Calculated properties

crystal; space group; case; method; remark; result
MoZr₄HfN₆; P3m1; oxygen-on-nitrogen substitution (ON) (site 4 of 6), 1/24 substitution; vdW-DF2; -; DOS near EF (about ±0.4 eV) 0.442 states/eV per atom
YCuAl; P-62m; neutral Cu vacancy (next to 3 Al and 6 Y), 27-atom cell; DFT-LDA; -; DOS near EF (about ±0.4 eV) 0.620 states/eV per atom
Tc2P3; C2/m; neutral Tc vacancy (6-fold site), 30-atom cell; HSEsol; -; DOS near EF (about ±0.4 eV) 0.236 states/eV per atom
CuAuSi₂; P2/m; neutral silicon-on-copper antisite defect (SiCu), 32-atom host supercell; HSE; -; DOS near EF (about ±0.4 eV) 0.174 states/eV per atom
Al₁₀Cu₂Pt₃; I4/mmm; neutral aluminum-on-platinum antisite defect (AlPt) (site 1 of 2), 30-atom host supercell; HSE; -; DOS near EF (about ±0.4 eV) 0.283 states/eV per atom
Ni₂PtPdGe₂; P4mm; gallium-on-germanium substitution (GaGe) (next to 4 Ni, 1 Pd and 4 Pt), 1/8 substitution; optB88-vdW; -; DOS near EF (about ±0.4 eV) 0.225 states/eV per atom
AlTi₃C; R-3m; niobium-on-aluminum substitution (NbAl), 1/7 substitution; GGA-PBEsol; -; DOS near EF (about ±0.4 eV) 0.655 states/eV per atom
Ti₃Te₅; P-1; neutral missing titanium atom (VTi) (site 3 of 4), 32-atom host supercell; BEEF-vdW; -; DOS near EF (about ±0.4 eV) 0.706 states/eV per atom
In₈Mg₃Ca₃; C2/m; neutral calcium self-interstitial (Caᵢ), 28-atom host supercell; r²SCAN; -; DOS near EF (about ±0.4 eV) 0.361 states/eV per atom
Ca4Y3ScTe8; R-3m; -; SCAN+rVV10; -; DOS near EF (about ±0.4 eV) 0.477 states/eV per atom
V₃N₂; R-3c; -; r²SCAN+rVV10; -; DOS near EF (about ±0.4 eV) 0.649 states/eV per atom
V6WSi; Pm-3; neutral V vacancy, 32-atom cell; GGA-PBEsol; -; DOS near EF (about ±0.4 eV) 1.015 states/eV per atom
L12 Ni₃Mn; Pm-3m; vanadium-on-manganese substitution, 1/8 substitution; r²SCAN; doubtful; "DOS near EF (about ±0.4 eV) 0.612 states/eV per atom; spin polarization ratio near the Fermi energy -22.76 %; total spin moment per cell 38.78 Bohr magnetons; max. atomic spin moment ms 3.674 Bohr magnetons"
Sc3Hf2Ti3N8; C2/m; -; BLYP; -; DOS near EF (about ±0.4 eV) 0.355 states/eV per atom
NiAs-type SnPt; P6₃/mmc; manganese-on-platinum substitution (MnPt), 25% Mn-doped; HSE; -; "DOS near EF (about ±0.4 eV) 0.347 states/eV per atom; spin polarization ratio near the Fermi energy 1.46 %; total spin moment per cell 4.01 Bohr magnetons; max. atomic spin moment ms 4.304 Bohr magnetons"
Pt₈Ca₃Sr; Cm; barium-on-calcium substitution (BaCa) (next to 1 Ca, 12 Pt and 3 Sr), 1/9 substitution; r²SCAN+SOC; -; DOS near EF (about ±0.4 eV) 0.527 states/eV per atom
Nb₂ZrHfS₈; C2/m; phosphorus-on-sulfur substitution (PS) (site 1 of 4), 1/16 substitution; r²SCAN+rVV10; -; DOS near EF (about ±0.4 eV) 0.341 states/eV per atom
L12 Cu₃Au; -; lithium-on-copper substitution (LiCu), 1/24 substitution; r²SCAN; -; DOS near EF (about ±0.4 eV) 0.282 states/eV per atom
B2 MoW; Pm-3m; neutral missing tungsten atom (VW), 32-atom host supercell; PBEsol+SOC; -; DOS near EF (about ±0.4 eV) 0.550 states/eV per atom
Sr6AgIn; C2/m; neutral In-on-Sr antisite (13-fold site), 32-atom cell; r²SCAN; -; DOS near EF (about ±0.4 eV) 0.901 states/eV per atom
D03 AlCu₃; -; -; GGA-PBEsol; -; DOS near EF (about ±0.4 eV) 0.268 states/eV per atom
Pd₇ZrAs₂; Fmmm; -; GGA-PBEsol; -; DOS near EF (about ±0.4 eV) 0.424 states/eV per atom
Pt2GeSi2; P-1; neutral Pt vacancy (9-fold site), 30-atom cell; mBEEF; -; DOS near EF (about ±0.4 eV) 0.334 states/eV per atom
HfCo₂Si₂; I4/mmm; gallium-on-cobalt substitution (GaCo), 1/10 substitution; BLYP; -; DOS near EF (about ±0.4 eV) 0.565 states/eV per atom
Sn₂Al₃CoZr₃; P31m; neutral missing aluminum atom (VAl), 27-atom host supercell; r²SCAN; -; "DOS near EF (about ±0.4 eV) 0.511 states/eV per atom; spin polarization ratio near the Fermi energy 13.52 %; total spin moment per cell 4.047 Bohr magnetons; max. atomic spin moment ms 1.091 Bohr magnetons"
In₂FeO₄; I4₁/amd; neutral iron-on-indium antisite defect (FeIn), 28-atom host supercell; GGA-PBEsol; -; "DOS near EF (about ±0.4 eV) 0.513 states/eV per atom; spin polarization ratio near the Fermi energy -95.68 %; total spin moment per cell 21.22 Bohr magnetons; max. atomic spin moment ms 3.632 Bohr magnetons"
Zn₈Sc₃Y; P3m1; neutral zinc-on-scandium antisite defect (ZnSc) (next to 3 Sc, 1 Y and 12 Zn), 36-atom host supercell; r²SCAN; -; DOS near EF (about ±0.4 eV) 0.632 states/eV per atom
NiNa₂KO₂; I4/mmm; neutral missing sodium atom (VNa), 30-atom host supercell; HSE; -; "DOS near EF (about ±0.4 eV) 0.033 states/eV per atom; spin polarization ratio near the Fermi energy -99.28 %; total spin moment per cell 6 Bohr magnetons; max. atomic spin moment ms 1.457 Bohr magnetons"
MoNbHf₄C₂N₄; P1; -; HISS+SOC; -; DOS near EF (about ±0.4 eV) 0.279 states/eV per atom
AuPtCa₂N; P4/mmm; sulfur-on-nitrogen substitution (SN), 1/8 substitution; r²SCAN+SOC; -; DOS near EF (about ±0.4 eV) 0.374 states/eV per atom
CoNi6Ge4; P3m1; neutral Ge vacancy (next to 10 Ni), 33-atom cell; rev-vdW-DF2; -; DOS near EF (about ±0.4 eV) 0.726 states/eV per atom
MoVS3Se; P1; Sb substituting for Mo (next to 4 S and 2 Se), 1 in 4; vdW-DF; -; DOS near EF (about ±0.4 eV) 0.563 states/eV per atom